Calculated properties

ZrSeTe (space group P6<sub>3</sub>mc, no. 186) was studied in DFT-PBEsol, where its calculated band-gap energy equals 0.00 eV.
Within DFT (LDA), CoNiGe<sub>2</sub> (space group Pmn2<sub>1</sub>, no. 31) is found to have an average DOS within approximately ±0.2 eV of the Fermi level of 0.371 states/eV per atom.
SiO<sub>2</sub> (space group Ima2, no. 46) was studied in DFT (LDA) (remark: doubtful), where its m<sub>h</sub>* (harmonic average over directions) equals 4.402 mₑ.
Within DFT-PBEsol, NiSi (space group Cmmm, no. 65) (on the lattice of TiSi) is found to have an average DOS within approximately ±0.2 eV of the Fermi level of 0.769 states/eV per atom and a maximum local spin moment of 0.000 μB.
Within PBE+U, GeHfO<sub>4</sub> (space group F-43m, no. 216) is found to have a calculated E<sub>g</sub> (direct) of 4.459 eV.
B<sub>3</sub>Al<sub>5</sub>N<sub>8</sub> (space group Pm, no. 6) was studied in DFT-r2SCAN, where its volume per atom equals 8.7 A^3/atom.
Within DFT-PBEsol, ordered AlP<sub>0.6</sub>As<sub>0.4</sub> (space group Imm2, no. 44) (remark: without LO-TO splitting) is found to have a top zone-centre optical mode of 436 cm^-1.
ordered Ge<sub>0.7</sub>Si<sub>0.3</sub> (space group R3m, no. 160) was studied in rSCAN, where its m<sub>h</sub>* (harmonic average over directions) equals 0.116 mₑ.